First-principles data

With PBEsol on rescaled r²SCAN geometries (VASP), we obtain for As_In at the ISF on the (111) plane in indium antimonide [F-43m] (in the q = 0 charge state) (remark: not checked against measurements; the reference site may not be converged) a segregation energy at the site closest to the fault plane (negative = bound) of -0.040 eV.
Calculations on CH3CH2CH3(ads) on Mo(110) with optB88-vdW//rev-vdW-DF2 (remark: the same calculation in rev-vdW-DF2 missed its lab check on binding energies) yield a ΔG of adsorption at 200 °C and a pressure of 10 Pa, harmonic adsorbate model of 0.63 eV, a ΔG of adsorption at 300 °C and a pressure of 10 Pa, harmonic adsorbate model of 0.84 eV and a ΔG of adsorption at 400 °C and a pressure of 10 Pa, harmonic adsorbate model of 1.06 eV.